Task: estimate the WC result for lanthanum yttrium indium oxide (LaYIn2O6) (P3m1, No. 156) (remark: doubtful: it includes the strain energy of another functional's geometry).
Answer: formation energy -2.5 eV per atom

Q: What does MACE-MPA-0 (machine-learned potential) give for sodium copper iodide (Na3CuI4) (P-43m, No. 215)?
A: The formation energy is -1.1 eV per atom.

Task: estimate the GGA-PBE result for PdSe (palladium(II) selenide) (F-43m, No. 216).
Answer: formation energy -0.1 eV per atom

Q: What does revPBE give for the Hf-V-W compound HfVW (Imma, No. 74) (remark: doubtful: it includes the strain energy of another functional's geometry)?
A: The formation energy is -0.1 eV per atom.

Q: What does GGA-PBE give for TiZr5N6 (C2/m)?
A: The formation energy is -1.7 eV per atom.

Q: What does GGA-PBE give for lanthanum yttrium scandium oxide (LaYSc2O6) (P-6m2, No. 187)?
A: The formation energy is -3.5 eV per atom.

Task: estimate the PBE+D3 result for ordered In0.5Ga0.5S (P-6m2, No. 187).
Answer: formation energy -0.7 eV per atom

Task: estimate the vdW-DF-cx result for NaAgH2O2 (Pma2, No. 28) (remark: doubtful: it includes the strain energy of another functional's geometry).
Answer: formation energy -1.0 eV per atom